DFT results

Crystal & Space group & Theory & Shear modulus G [GPa] & Tensile modulus [GPa] & Poisson's ratio (μ) & Calculated density [g/cm³] & Bulk modulus (K) [GPa] & Universal anisotropy index A^U \\
\hline
BaAg2ZrS4 & I222 & r2SCAN+rVV10 & 13.7 & 37.0 & 0.35 & 4.81 & 41.3 & 0.71 \\
Ca3MnNi8 & R3m & r2SCAN meta-GGA & 47.4 & 125 & 0.32 & 6.24 & 112 & 0.14 \\
Mg$_2$PdPt & Cmmm, No. 65 & r2SCAN meta-GGA & 55.4 & 144 & 0.30 & 9.36 & 121 & 1.2 \\
TiTeSe4 & C2/m & r2SCAN+rVV10 & 22.2 & 54.5 & 0.23 & 5.40 & 26.1 & 3.6 \\